First-principles data

ordered Hg0.25Zn0.75Te (P-43m) by r²SCAN+rVV10 => average volume per atom 30 Å3/atom